{"formula": "the reaction O2* → 2 O* on Ru(0001) precovered with 1.9 (EtCp) per nm²", "case": "1.59 nm² cell", "xc": "r2SCAN+rVV10//rev-vdW-DF2", "remark": "the same calculation in rev-vdW-DF2 missed its lab check on clean surfaces' barriers; no saddle, as the path falls straight to the products", "height of the proposed path's energy maximum above the individually adsorbed products [eV]": 3.66}
{"formula": "H2_ads → 2 H_ads on Mo(110) (N(CH3)2 precoverage = 4.5 nm⁻²)", "case": "supercell area of 1.12 nm²", "xc": "RPBE//rev-vdW-DF2", "remark": "the layer rearranges into a higher form than its reference, and a lower one may exist; no saddle, as the path falls straight to the products", "height of the proposed path's energy maximum above the individually adsorbed products [eV]": 1.37, "energy of the highest point on the proposed path relative to the gas-phase reactant [eV]": 0.31}
{"formula": "surface reaction H2(ad) → 2 H(ad) on Ir(111) with coadsorbed acetylacetonate (acac) at 3.1 nm⁻²", "case": "1.61 nm² cell, acac: acetylacetonate", "xc": "optB88-vdW//rev-vdW-DF2", "remark": "the same calculation in rev-vdW-DF2 missed its lab check on clean surfaces' barriers; the layer rearranges into a lower form than its reference; the layer has a lower arrangement that the search missed; the search may have missed a lower arrangement of the layer; no saddle, as the path falls straight to the products", "height of the proposed path's energy maximum above the individually adsorbed products [eV]": 0.57}